DFT results

* InAlSb2 (indium aluminum antimonide) [P-4m2]: PBE (remark: without LO-TO splitting) highest-frequency Γ mode without LO–TO splitting 303 cm⁻¹
* CdAl2SnO6 (cadmium aluminum tin oxide) [P-3m1], biaxial ε_∥ = -1.5%, (0001) plane: rev-vdW-DF2 (remark: without LO-TO splitting) highest-frequency Γ mode without LO–TO splitting 870 cm⁻¹
* cubic potassium niobium oxide, with the lattice vectors of AgNbO3: PET-OMat-S (machine-learned potential) (remark: without LO-TO splitting) highest-frequency Γ mode without LO–TO splitting 487 cm⁻¹; vs experimental value: unstrained KNbO3 (cubic, Pm-3m): highest zone-centre phonon = 815 cm⁻¹ (1180 K, LO3 mode, IR reflectance)
* CuRb4PBr3 [P-6m2]: PET-OMat-S (machine-learned potential) (remark: without LO-TO splitting) highest-frequency Γ mode without LO–TO splitting 507 cm⁻¹